Computed values

A Ga atom (bonded to 5 O; 3.14 Å from the defect) at an O vacancy (charge +2; the missing O was bonded to 1 In and 2 Ga; nearest metals Ga at 2.4 Å, Ga at 2.6 Å, In at 2.6 Å, In at 3.0 Å and Ga at 3.1 Å) in amorphous In-Ga-O with In:Ga = 1:5 was studied in LAK on r2SCAN geometries (remark: such values missed their lab check; a learned potential made the glass; includes a lasting rearrangement of the glass), where its quadrupole interaction constant C_Q of the ⁷¹Ga nucleus equals -8.8 MHz.
Within r2SCAN, a Ga atom (bonded to 4 O; 3.74 Å from the defect) at an O vacancy (charge +2; the missing O was bonded to 3 Ga; nearest metals Ga at 1.6 Å, Ga at 2.2 Å, Ga at 2.6 Å, Ga at 3.3 Å and Ga at 3.4 Å) in amorphous Ga-Zn-O with Ga:Zn = 5:1 (remark: such values missed their lab check; a learned potential made the glass; includes a lasting rearrangement of the glass) is found to have a quadrupole interaction constant C_Q of the ⁷¹Ga nucleus of -22.7 MHz and a η<sub>Q</sub> of 0.54.